{"compound": "zincblende GaSb", "space_group": "No. 216", "system": "Sb_{Ga}, total spin moment of 0 μB in the +2 charge state and 1 μB in the +1 charge state", "method": "DD-r²SCAN", "remark": "such values missed their lab check", "luminescence band width at 0 K for capture of an electron by the defect with charge +2 [eV]": 0.08, "PL band width W(0 K) for hole capture by the +1 state [eV]": 0.08}
{"compound": "diamond cubic Si", "system": "C_{Si}–Fe_{i} center, M_tot = 3 μ_B at q = +1, M_tot = 2 μ_B at q = 0, metastable state at q = +1", "method": "HISS", "remark": "the pair isn't bound at some charges; such values missed their lab check", "luminescence band width at 0 K for capture of an electron by the defect with charge +1 [eV]": 0.14, "PL band width W(0 K) for hole capture by the 0 state [eV]": 0.15}
{"compound": "HfZrO4", "space_group": "No. 7", "system": "Y_{Zr}–V_{O} center, at an O site coordinated by 1 Hf and 2 Zr (mean distance 2.11 Å), magnetic moment 1 μB in charge state -2 and 0 μB in charge state -3", "method": "HSE06", "remark": "one charge is never the lowest (negative U); the pair isn't bound at some charges; the host also self-traps holes; such values missed their lab check", "PL band width W(0 K) for hole capture by the -3 state [eV]": 0.44}
{"compound": "C", "space_group": "Fd-3m", "system": "Al on C's site next to a vacancy of C, net spin 2 μB at charge -1 and 1 μB at charge -2", "method": "DD-r²SCAN", "remark": "such values missed their lab check", "luminescence band width at 0 K for capture of an electron by the defect with charge -1 [eV]": 0.22, "PL band width W(0 K) for hole capture by the -2 state [eV]": 0.10}
{"compound": "alpha-Al2O3", "space_group": "R-3c", "system": "C on O's site, net spin 1 μB at charge +3 and 0 μB at charge +2", "method": "r2SCAN", "remark": "it has rearranged away from the named sites; such values missed their lab check", "luminescence band width at 0 K for capture of an electron by the defect with charge +3 [eV]": 0.85}
{"compound": "wurtzite GaN", "system": "Si_{Ga}–V_{Ga} center, total spin moment of 1 μB in the -1 charge state and 0 μB in the -2 charge state", "method": "r2SCAN", "remark": "such values missed their lab check", "PL band width W(0 K) for hole capture by the -2 state [eV]": 0.30}
{"compound": "4H-SiC", "space_group": "P63mc", "system": "Mg on Si's site next to Si on C's site, on the hexagonal site of Si and the quasi-cubic site of C, net spin 2 μB at charge +2 and 1 μB at charge +1, in a metastable form at charge +2", "method": "r2SCAN", "remark": "it has rearranged away from the named sites; one charge is never the lowest (negative U); such values missed their lab check", "luminescence band width at 0 K for capture of an electron by the defect with charge +2 [eV]": 0.39}
{"compound": "Si2N2O", "space_group": "No. 36", "system": "Fe_{Si}, total spin moment of 5 μB in the -1 charge state and 4 μB in the -2 charge state", "method": "r2SCAN", "remark": "such values missed their lab check", "PL band width W(0 K) for hole capture by the -2 state [eV]": 0.54}
{"compound": "hexagonal GeO2", "system": "S_{O}, M_tot = 0 μ_B at q = +2, M_tot = 1 μ_B at q = +1, metastable state at q = +1", "method": "DD-r²SCAN", "remark": "it has rearranged away from the named sites; the same atoms are lower as another defect; such values missed their lab check", "luminescence band width at 0 K for capture of an electron by the defect with charge +2 [eV]": 0.47, "PL band width W(0 K) for hole capture by the +1 state [eV]": 0.47}
{"compound": "zincblende GaAs", "space_group": "No. 216", "system": "C_{i}, M_tot = 1 μ_B at q = +1, M_tot = 2 μ_B at q = 0, metastable state at q = +1", "method": "DD-r²SCAN", "remark": "the spin is unsure; such values missed their lab check", "luminescence band width at 0 K for capture of an electron by the defect with charge +1 [eV]": 0.14}
{"compound": "α-quartz SiO2", "system": "Mg_{Si}–P_{Si} center, total spin moment of 1 μB in the +2 charge state and 0 μB in the +1 charge state", "method": "HSE06", "remark": "it has rearranged away from the named sites; such values missed their lab check", "luminescence band width at 0 K for capture of an electron by the defect with charge +2 [eV]": 0.67}
{"compound": "hexagonal La2O3", "space_group": "P-3m1", "system": "N on O's site, net spin 0 μB at charge +1 and 1 μB at charge 0, in a metastable form at charge +1", "method": "HSE06", "remark": "one charge is never the lowest (negative U); a lower electronic state was found; such values missed their lab check", "luminescence band width at 0 K for capture of an electron by the defect with charge +1 [eV]": 0.42}
{"compound": "zincblende GaP", "system": "P_{Ga}, total spin moment of 0 μB in the 0 charge state and 1 μB in the -1 charge state", "method": "HSE06", "remark": "such values missed their lab check", "PL band width W(0 K) for hole capture by the -1 state [eV]": 0.20}
{"compound": "monoclinic HfO2", "space_group": "No. 14", "system": "Zr_{Hf}–Zr_{Hf} center, total spin moment of 0 μB in the 0 charge state and 1 μB in the -1 charge state", "method": "HISS", "remark": "the host also self-traps holes; such values missed their lab check", "PL band width W(0 K) for hole capture by the -1 state [eV]": 0.55}
{"compound": "wurtzite AlN", "space_group": "No. 186", "system": "Cr_{Al}, total spin moment of 4 μB in the -1 charge state and 5 μB in the -2 charge state", "method": "HSE06", "remark": "such values missed their lab check", "PL band width W(0 K) for hole capture by the -2 state [eV]": 0.51}
{"compound": "MgO", "space_group": "No. 225", "system": "Pt_{Mg}, total spin moment of 1 μB in the +1 charge state and 2 μB in the 0 charge state", "method": "DD-r²SCAN", "remark": "such values missed their lab check", "luminescence band width at 0 K for capture of an electron by the defect with charge +1 [eV]": 0.89}
{"compound": "alpha-Ge", "system": "C_{Ge}–N_{Ge} center, total spin moment of 1 μB in the 0 charge state and 0 μB in the -1 charge state", "method": "DD-r²SCAN", "remark": "such values missed their lab check", "luminescence band width at 0 K for capture of an electron by the defect with charge 0 [eV]": 0.11, "PL band width W(0 K) for hole capture by the -1 state [eV]": 0.11}
{"compound": "molybdenite (MoS2)", "space_group": "No. 194", "system": "N_{S}, total spin moment of 1 μB in the 0 charge state and 0 μB in the -1 charge state", "method": "HSE06", "remark": "such values missed their lab check", "luminescence band width at 0 K for capture of an electron by the defect with charge 0 [eV]": 0.08, "PL band width W(0 K) for hole capture by the -1 state [eV]": 0.07}
{"compound": "beta-Si3N4", "system": "C_{Si}–V_{N} center, N site surrounded by 3 Si atoms averaging 1.74 Å away, m_tot(q = 0) = 1 μB, m_tot(q = -1) = 0 μB, q = 0 not in its ground-state configuration", "method": "r2SCAN", "remark": "such values missed their lab check", "luminescence band width at 0 K for capture of an electron by the defect with charge 0 [eV]": 0.61, "PL band width W(0 K) for hole capture by the -1 state [eV]": 0.72}
{"compound": "rhombohedral perovskite LaAlO3", "system": "Cr_{Al}, total spin moment of 2 μB in the +1 charge state and 3 μB in the 0 charge state", "method": "DD-r²SCAN", "remark": "such values missed their lab check", "luminescence band width at 0 K for capture of an electron by the defect with charge +1 [eV]": 0.59}
{"compound": "monoclinic ZrO2", "system": "Pd_{Zr}, total spin moment of 0 μB in the 0 charge state and 1 μB in the -1 charge state", "method": "HISS", "remark": "such values missed their lab check", "luminescence band width at 0 K for capture of an electron by the defect with charge 0 [eV]": 0.67}
{"compound": "zincblende SiGe", "system": "H_{i}–O_{i} center, ordered alloy, total magnetic moment 0 μB for q = +1 and 1 μB for q = 0, metastable configuration for q = +1", "method": "HSE06", "remark": "one charge is never the lowest (negative U); such values missed their lab check", "luminescence band width at 0 K for capture of an electron by the defect with charge +1 [eV]": 0.08}
{"compound": "rutile TiO2", "system": "Ni_{Ti}, total spin moment of 1 μB in the -1 charge state and 2 μB in the -2 charge state", "method": "HSE06", "remark": "depends on the cell's size; such values missed their lab check", "luminescence band width at 0 K for capture of an electron by the defect with charge -1 [eV]": 0.56}
{"compound": "cubic Y2O3", "system": "Sb_{Y}, yttrium site having 6 oxygen neighbours, mean distance 2.28 Å, excess of spin-up over spin-down worth 0 μB at charge +2 and 1 μB at charge +1", "method": "DD-r²SCAN", "remark": "one charge is never the lowest (negative U); such values missed their lab check", "luminescence band width at 0 K for capture of an electron by the defect with charge +2 [eV]": 0.46}